Calculated properties

Within r2SCAN+rVV10, the band of the bend of SiH bonded to C and two Si (mixed with the skeletal bend at C bonded to four Si; C-Si stretch of SiH2 bonded to C and Si; the highest in wavenumber of 3 such; one mode per cell) at the reacting site after the step Si2H6(g) → Si2H5* + H* (at the two atoms of one dimer (bare Si and bare C)) on bare Si(001) slab with the (2×1) reconstruction (2.4 nm² per periodic cell) (remark: the product may have lower forms) is found to have a contribution of the assigned motion to the band of 36 %.

Within r2SCAN+rVV10, the band of the skeletal bend at Si bonded to C and three O (the lower in wavenumber of 2 such; 2 modes per cell) at the reacting site after the step O-H* + SiPh(OMe)3 → O-SiPh(OMe)2* + MeOH on amorphous SiO2 with a surface OH density of 4.1 nm⁻² (1.5 nm² per periodic cell) (remark: one small patch, and a learned potential made the glass; the product may have lower forms; less sure, as it couples to atoms that were held) is found to have a contribution of the assigned motion to the band of 47 %.

The band of the torsion of CH3 bonded to N (mixed with the rock of CH3 bonded to N; the higher in wavenumber of 2 such; 2 modes per cell) at the reacting site after the step N-H* + HfCp(NMe2)3 → N-Hf(C5H5)(NMe2)2* + HNMe2 on β-Si3N4(0001) (NH2: 6.0 nm⁻², NH: 6.0 nm⁻²) (1.5 nm² per periodic cell) was studied in r2SCAN+rVV10 (remark: the product may have lower forms; less sure, as it couples to atoms that were held), where its contribution of the assigned motion to the band equals 51 %.

The band of the Al-O stretch of OH bonded to two Al and Hf (mixed with the motion of the slab's own bonds; bend of OH bonded to two Al; the lower in wavenumber of 2 such; one mode per cell) at the reacting site after the step O-H* + O-HfCl3* → (O)2HfCl2* + HCl (earlier: HfCl4 binds at O-H and loses Cl as HCl) on hydroxylated α-Al2O3(0001) (15.3 bridging OH/nm²) (1.4 nm² per periodic cell) was studied in r2SCAN+rVV10 (remark: the product may have lower forms; less sure, as it couples to atoms that were held), where its contribution of the assigned motion to the band equals 27 %.